According to r2SCAN, chlorine incorporated in place of oxygen in an amorphous InGaZnO4 network quenched at 3 kelvin per picosecond (at an O site originally bonded to Zn at 1.98 Å, In at 2.15 Å, In at 2.17 Å, In at 2.19 Å, Fermi level at the conduction band minimum, against ½Cl2 and ½O2) (remark: a learned potential made the glass; not checked against measurements; one site in one model; in a larger cell the conduction band may take its electrons; includes a lasting rearrangement of the glass) has a defect formation energy E^f[X^q] for q = -1 of 4.03 eV.